First-principles data

compound & space group & theory & remark & K$_{0}$ [GPa] \\
\hline
GaIn$_{2}$P$_{3}$ & Cm & PBE & - & 64 \\
Ge2Si5C5 & Cm & MACE-MPA-0 (machine-learned potential) & doubtful: it relaxed to a cell whose proportions differ from the given one's by over 8% & 134 \\
MgZnIn4O8 & F-43m & SevenNet-l3i5 (machine-learned potential) & - & 137 \\
Pt$_{2}$NbSc & Amm2 & MACE-MPA-0 (machine-learned potential) & - & 154 \\
Ga3As2Sb & I-4m2 & PBE & doubtful: the k-mesh, or the interpolation on it, may be too coarse & 56 \\
Cd$_{2}$STe & R3m & MACE-MPA-0 (machine-learned potential) & - & 40 \\
MgAgAs-type SnAuSc & - & PBE & - & 90 \\
Ge2SSe & R-3m & revPBE & - & 61 \\
GaAlAs2 & P3m1 & GFN1-xTB (tight binding) & - & 61 \\
Hf$_{2}$LaNaO$_{6}$ & P4/mmm & PBE & - & 168 \\
Mo$_{2}$VN$_{3}$ & P$\bar{6}$m2 & MACE-MPA-0 (machine-learned potential) & - & 370 \\
TiAlO3 & R3c & MACE-MPA-0 (machine-learned potential) & - & 197 \\